Li2NaRh3Sn3Zr3 (Imm2), at 3 GPa by AK13 -> calculated band-gap energy 1.43 eV
CuGe2LaNi (I-4m2) by DFT-PBEsol -> average DOS within approximately ±0.2 eV of the Fermi level 0.452 states/eV per atom, G_VRH 50.17 GPa, E_VRH 131.3 GPa, second-order elastic constant C11 202.8 GPa, second-order elastic constant C12 60.31 GPa, second-order elastic constant C13 83.51 GPa
SZn (P3m1) by DFT-PBEsol -> static εr 8.9; vs experiment: SZn (phase not stated): static permittivity 8.3 (bulk value)
bixbyite In2O3 (Ia-3), (001) biaxial strain, ε = -1.2% by DFT-PBEsol -> elastic strain energy 2.877 meV per atom, average of the two in-plane principal stresses (tension taken as positive) -2.956 GPa
BCuHgSe4Zn (I-4), lattice parameters set to CuZnHgBS4 values by DFT-r2SCAN -> average nearest-neighbour interatomic distance 2.135 Å, mean first-shell distance ⟨R⟩ for the Se site 1.988 Å
Al5As3PSb (Imm2) by DFT-r2SCAN (remark: doubtful) -> electron effective mass m* 0.36 m₀
Br4CsInTl2 (P2/m) by TASK -> calculated band-gap energy 3.97 eV
AlLaO8Ta2 (Cmmm) by DFT-PBEsol (remark: doubtful) -> electron effective mass m* 5.87 m₀